Simulation summary

| compound | system | method | remark | segregation energy relative to a substitutional site in bulk RuAl (negative = favorable segregation) [eV] |
|---|---|---|---|---|
| substitutional Mn on the Al site at the Σ3 (111)[1-10] symmetric tilt grain boundary of CsCl-type RuAl | substituting on the most compressed Al site, one solute atom per 0.62 nm² | r2SCAN | not checked against measurements | 0.01 |